Computed values

Q: What does DFT-LDA give for kotulskite (PdTe) (+1.5% biaxial strain in the (0001) plane)?
A: The calculated Eg is 0.0 eV.
Experiment gives unstrained PdTe (NiAs type, P63/mmc) a band gap of 0 eV (a metal, no gap).

Task: estimate the DFT (PBE) result for Ti2Mg (P63/mmc).
Answer: net magnetic moment μ 0.4 μB per atom

Task: estimate the DFT-LDA result for half-Heusler TiCoSb.
Answer: cell volume per atom 16 Å³ per atom

Q: What does HSE06@PBE give for rhombohedral AlBN₂ (No. 160) (+1.6% biaxial strain in the (0001) plane)?
A: The calculated smallest direct gap is 5.389 eV.